## α-cristobalite SiO2(101) surface with a single-silanol density of 4.9 nm⁻², reaction O-H* + HfCp(NMe2)3 → O-Hf(C5H5)(NMe2)2* + HNMe2 (first ligand exchange), 1.63 nm² cell
HSE06-D3(BJ)//r2SCAN+rVV10 results
remark: not checked against measurements
adsorption energy before reaction (negative if bound): -1.16 eV
reaction energy (from the separated reactants to the separated products): -1.67 eV
reaction energy (from the separated reactants to the separated products, at the best site found): -1.89 eV
reaction energy (from the separated reactants to the adsorbed products, before desorption): -2.25 eV
desorption energy of the gaseous product: 0.58 eV

## Si0.5Ge0.5(100) with Si–OH and Ge–H on every dimer, alternating between the two sides of the row, etch step (*Ge)(*GeH)(*Si)Si(OH) + HBr(g) → (*Ge)(*GeH)SiBr(OH) + *SiH (HBr breaking the Si-Si back bond), at the Si that starts bonded to O at 1.66, Si at 2.36, Ge at 2.40 and Ge at 2.47 Å, whose 2.36 Å bond breaks, 1.22 nm² cell
HSE06-D3(BJ)//r2SCAN+rVV10 results
remark: not checked against measurements; one random arrangement of the alloy
adsorption energy before reaction (negative if bound): -0.50 eV

## otherwise H-covered 4H-SiC(11-20), reaction SiF4(g) → SiF3* + F* (dissociative adsorption; SiF3 goes to the C atom and F to the Si atom) at two bonded surface atoms (bare Si and bare C), 1.07 nm² cell
ωB97M-V//r2SCAN+rVV10 results
remark: not checked against measurements
adsorption energy before reaction (negative if bound): -0.40 eV
reaction energy (from the separated reactants to the product): -2.92 eV

## Si(100)-(2×1)-H with singly H-terminated dimer atoms, reaction Si-H* + ZrCl4 → Si-ZrCl3* + HCl (ligand exchange on a hydrogen-ended surface), 1.18 nm² cell
HSE06-D3(BJ)//r2SCAN+rVV10 results
remark: not checked against measurements
adsorption energy before reaction (negative if bound): -0.71 eV
reaction energy (from the separated reactants to the separated products): 1.07 eV
reaction energy (from the separated reactants to the adsorbed products, before desorption): 0.66 eV
desorption energy of the gaseous product: 0.41 eV

## Ge(110) surface with its remaining dangling bonds terminated by H, reaction P(SiH3)3(g) → P(SiH3)2* + SiH3* (dissociative adsorption) at two bonded surface atoms (bare Ge and bare Ge), 1.36 nm² cell
HSE06-D3(BJ)//r2SCAN+rVV10 with a ωB97M-V cluster correction results
remark: not checked against measurements
adsorption energy before reaction (negative if bound): -1.13 eV
reaction energy (from the separated reactants to the product): -1.78 eV

## clean β-Si3N4(0001) surface, etch step CF4(g) → CF2 (on 1 N) + 2 F (each on 1 Si) (CF4 breaking its C-F bond), 1.50 nm² cell
HSE06-D3(BJ)//r2SCAN+rVV10 results
remark: not checked against measurements; the surface is metastable, as it has a lower form
adsorption energy before reaction (negative if bound): -0.27 eV
reaction energy (from the separated reactants to the product): -4.67 eV